DFT (r2SCAN) run on Au4Ti (space group I4/m) finished: single-crystal elastic constant C11 = 202 GPa, single-crystal elastic constant C12 = 126 GPa, single-crystal elastic constant C13 = 144 GPa, single-crystal elastic constant C33 = 189 GPa, single-crystal elastic constant C44 = 65.7 GPa, single-crystal elastic constant C66 = 46.7 GPa
DFT (r2SCAN) run on ordered Hf0.5Ti0.5Ir (space group P4/mmm) finished: single-crystal elastic constant C11 = 320 GPa, single-crystal elastic constant C12 = 191 GPa, single-crystal elastic constant C13 = 174 GPa, single-crystal elastic constant C33 = 364 GPa, single-crystal elastic constant C44 = 74.7 GPa, single-crystal elastic constant C66 = 113 GPa
DFT (r2SCAN) run on TaGa2 (space group Cmcm) finished: single-crystal elastic constant C11 = 238 GPa, single-crystal elastic constant C12 = 96.7 GPa, single-crystal elastic constant C13 = 135 GPa, single-crystal elastic constant C22 = 266 GPa, single-crystal elastic constant C23 = 60.6 GPa, single-crystal elastic constant C33 = 283 GPa
DFT (r2SCAN) run on Ir3Rh3Zr2 (space group Pmmm) finished: single-crystal elastic constant C11 = 397 GPa, single-crystal elastic constant C12 = 204 GPa, single-crystal elastic constant C13 = 179 GPa, single-crystal elastic constant C22 = 386 GPa, single-crystal elastic constant C23 = 189 GPa, single-crystal elastic constant C33 = 402 GPa
DFT (r2SCAN) run on FeHfSi2 (space group Immm) finished: single-crystal elastic constant C11 = 321 GPa, single-crystal elastic constant C12 = 84.6 GPa, single-crystal elastic constant C13 = 41.6 GPa, single-crystal elastic constant C22 = 346 GPa, single-crystal elastic constant C23 = 92.3 GPa, single-crystal elastic constant C33 = 272 GPa
DFT (r2SCAN) run on InAg4P10 (space group R3m) finished: single-crystal elastic constant C11 = 110 GPa, single-crystal elastic constant C12 = 53.8 GPa, single-crystal elastic constant C13 = 35.9 GPa, single-crystal elastic constant C33 = 140 GPa, single-crystal elastic constant C44 = 23.3 GPa, single-crystal elastic constant C14 = 9.7 GPa
r2SCAN+rVV10 run on Au3ScBa2Sb4 (space group P-4m2) finished: single-crystal elastic constant C11 = 84.5 GPa, single-crystal elastic constant C12 = 48.7 GPa, single-crystal elastic constant C13 = 57.1 GPa, single-crystal elastic constant C33 = 90.8 GPa, single-crystal elastic constant C44 = 25.4 GPa, single-crystal elastic constant C66 = 21.7 GPa
DFT (r2SCAN) run on La3YSc4O12 (space group Pm) finished: single-crystal elastic constant C44 = 99.6 GPa, single-crystal elastic constant C55 = 83.2 GPa, single-crystal elastic constant C66 = 87.1 GPa, single-crystal elastic constant C15 = 6.7 GPa, single-crystal elastic constant C25 = -0.9 GPa, single-crystal elastic constant C35 = 1.3 GPa
r2SCAN+U run on Co3Ca5Si4O16 (space group P-1) finished: single-crystal elastic constant C24 = 1.5 GPa, single-crystal elastic constant C25 = -5.8 GPa, single-crystal elastic constant C26 = 1.1 GPa, single-crystal elastic constant C34 = 1.0 GPa, single-crystal elastic constant C35 = 4.8 GPa, single-crystal elastic constant C36 = -2.0 GPa
DFT (r2SCAN) run on NbNi2Zn3 (space group P4/mmm) finished: single-crystal elastic constant C11 = 201 GPa, single-crystal elastic constant C12 = 145 GPa, single-crystal elastic constant C13 = 156 GPa, single-crystal elastic constant C33 = 172 GPa, single-crystal elastic constant C44 = 126 GPa, single-crystal elastic constant C66 = 88.0 GPa
DFT (r2SCAN) run on Ca7H12Cl2 (space group P-6) finished: single-crystal elastic constant C11 = 96.1 GPa, single-crystal elastic constant C12 = 25.3 GPa, single-crystal elastic constant C13 = 23.9 GPa, single-crystal elastic constant C33 = 104 GPa, single-crystal elastic constant C44 = 38.2 GPa
r2SCAN+rVV10 run on C12H8BrCuN2 (space group P-1) finished: single-crystal elastic constant C44 = 4.5 GPa, single-crystal elastic constant C55 = 10.9 GPa, single-crystal elastic constant C66 = 6.3 GPa, single-crystal elastic constant C14 = -1.6 GPa, single-crystal elastic constant C15 = -5.3 GPa, single-crystal elastic constant C16 = 2.8 GPa
DFT (r2SCAN) run on Ge3P4 (space group P-43m) finished: single-crystal elastic constant C11 = 112 GPa, single-crystal elastic constant C12 = 39.7 GPa, single-crystal elastic constant C44 = 58.6 GPa
r2SCAN+rVV10 run on C12H16N4NiO4S (space group C2/c) finished: single-crystal elastic constant C11 = 34.7 GPa, single-crystal elastic constant C12 = 12.7 GPa, single-crystal elastic constant C13 = 9.4 GPa, single-crystal elastic constant C22 = 35.6 GPa, single-crystal elastic constant C23 = 16.0 GPa, single-crystal elastic constant C33 = 31.5 GPa
DFT (r2SCAN) run on AgPd3Mg2 (space group P-3m1) (remark: elastically unstable) finished: single-crystal elastic constant C11 = 180 GPa, single-crystal elastic constant C12 = 102 GPa, single-crystal elastic constant C13 = 68.6 GPa, single-crystal elastic constant C33 = 216 GPa, single-crystal elastic constant C44 = 18.5 GPa, single-crystal elastic constant C14 = -38.0 GPa
DFT (r2SCAN) run on PdMgLa2O6 (space group P2_1/c) finished: single-crystal elastic constant C46 = -3.7 GPa